Calculated properties

With DFT (r2SCAN), we obtain for ordered In0.5Al0.5As0.75Sb0.25 (No. 160) (uniaxial strain ∥ [1-100]: +3%) a lowest optical-branch frequency at the BZ center (negative for an imaginary mode) of 31.57 cm⁻¹. Calculations on Sr3Sc2Cu2O5Se2 (I4/mmm) with MACE-MPA-0 (machine-learned potential) yield a lowest optical-branch frequency at the BZ center (negative for an imaginary mode) of -60.74 cm⁻¹. Calculations on Mg3ZnTe4 (P-43m) (+1.5% biaxial strain in the (111) plane) with DFT (r2SCAN) yield a lowest optical-branch frequency at the BZ center (negative for an imaginary mode) of 59.67 cm⁻¹, an average electronic part of the relative permittivity of 5.572, a static refractive index n(0) averaged over directions of 2.361 and a Δn (ne − no) of -0.012. With DFT (r2SCAN), we obtain for TiPd7 (No. 139) (+2.4% (100) biaxial strain) a lowest optical-branch frequency at the BZ center (negative for an imaginary mode) of 85.82 cm⁻¹. With SevenNet-l3i5 (machine-learned potential), we obtain for CuAlSnS4 (No. 82) a lowest optical-branch frequency at the BZ center (negative for an imaginary mode) of 79.74 cm⁻¹. With rev-vdW-DF2, we obtain for Hf3Se4Te2 (P-3m1) a lowest optical-branch frequency at the BZ center (negative for an imaginary mode) of 21.79 cm⁻¹. Calculations on Ga4NP2As (No. 8) (+2.4% biaxial strain in (001), no Poisson relaxation) with SevenNet-0 (machine-learned potential) yield a lowest optical-branch frequency at the BZ center (negative for an imaginary mode) of 56.92 cm⁻¹. With DFT (PBEsol), we obtain for In2SnBi2 (No. 12) (-0.5% (100) biaxial strain) a lowest optical-branch frequency at the BZ center (negative for an imaginary mode) of 21.11 cm⁻¹. With hybrid DFT (HSE06), we obtain for wolframite-type ZnWO4 (uniaxial strain ∥ [010]: -2%) a lowest optical-branch frequency at the BZ center (negative for an imaginary mode) of 87.77 cm⁻¹. Calculations on ordered GaP0.5Sb0.5 (No. 160) with DFT (PBEsol) yield a lowest optical-branch frequency at the BZ center (negative for an imaginary mode) of 37.78 cm⁻¹. With DFT (PBEsol), we obtain for SrCu2SiTe4 (I222) (remark: doubtful: it relaxed to a cell whose proportions differ from the given one's by over 8%) a lowest optical-branch frequency at the BZ center (negative for an imaginary mode) of -57.12 cm⁻¹. Calculations on Zr2AuAg (Cmmm) (on the lattice of Zr2AuZn) with hybrid DFT (HSE06) yield a lowest optical-branch frequency at the BZ center (negative for an imaginary mode) of 85.90 cm⁻¹.